First-principles data

DFT-r2SCAN run on a-InGaZnO4 obtained at a quenching rate of 270 K ps⁻¹, O atom (bonded to 1 In, 2 Ga and 1 Zn; to 1 In and 2 Ga without the defect; 3.67 Å from the defect) at an O vacancy holding one H (charge -1; as H on metal; the missing O was bonded to 1 In, 1 Ga and 2 Zn; nearest metals Ga at 1.9 Å, Zn at 2.1 Å, In at 2.3 Å, Ga at 2.4 Å and Zn at 2.5 Å) (remark: not checked against measurements; a learned potential made the glass; metals trap two of the electrons, and in HSE06 such forms are almost never as stable as charge +1; without the cell's charged background, about 0.2 eV higher per unit of positive charge; with the core hole its sign may differ) finished: initial-state O 1s binding-energy shift (relative to its element's mean in the defect-free film) = 0.25 eV, initial-state O 1s binding-energy shift (relative to the same atom without the defect) = 0.26 eV